r2SCAN run on ZrCuSiAs-type ZnLaAsO in P4/nmm, neutral V_Zn center finished: vacancy-induced change in total magnetic moment = 0.00 μB
r2SCAN run on Ti3B8O6N8 in P3 finished: ΔHf = -2.0 eV/atom
r2SCAN run on Zr2AcN3 in Immm finished: bulk modulus K = 178 GPa
r2SCAN run on TcCoN2 in P-6m2 finished: crystallographic density Dx = 7.38 g/cm^3, energy relative to the most stable decomposition products = 98 meV per atom, atomisation energy per atom = 5.13 eV/atom
r2SCAN run on Ti4MoN5 in I4/m, neutral N vacancy finished: vacancy-induced change in total magnetic moment = 0.00 μB
r2SCAN run on Fe23CoSbS47 in Pm finished: ΔHf = -0.5 eV/atom
r2SCAN run on CrB-type YGe finished: bulk modulus K = 85 GPa
r2SCAN run on Al4PbBaB4O14 in Amm2 finished: bulk modulus K = 89 GPa
r²SCAN+D4 run on ScBr2 in P-3m1 finished: volume per atom = 27 Å^3/atom
r2SCAN run on BeCaSi2C3 in P63/mmc finished: magnetic moment per atom = 0.0 μB per atom
r²SCAN+U run on V4AlMg2LiO8 in I4/mmm finished: volume per atom = 10 Å^3/atom
r2SCAN run on BiAlB2O6 in R-3c finished: G = 60 GPa, elastic modulus = 162 GPa